{"formula": "α-cristobalite SiO2(101) with a single-silanol surface concentration of 4.9 × 10¹⁴ cm⁻²", "case": "reaction O-AlMe2* + H2 → O-AlHMe* + CH4 (co-reactant's ligand exchange; following O-H* + AlMe3 → O-AlMe2* + CH4; the grafted Al is bonded to one O and one OH of the surface), A_cell = 1.63 nm²", "xc": "transition-state theory on HSE06-D3(BJ)//r2SCAN+rVV10", "remark": "r2SCAN+rVV10 missed its lab check on barriers", "log10 of the rate of crossing the barrier in s⁻¹ (from the gas at 1 Torr, per free site, 100 °C)": -17.8, "log10 of the rate of crossing the barrier in s⁻¹ (from the gas at 1 Torr, per free site, 200 °C)": -13.0, "log10 of the rate of crossing the barrier in s⁻¹ (from the gas at 1 Torr, per free site, 300 °C)": -9.9, "log10 of the rate of crossing the barrier in s⁻¹ (from the gas at 1 Torr, per free site, 400 °C)": -7.7}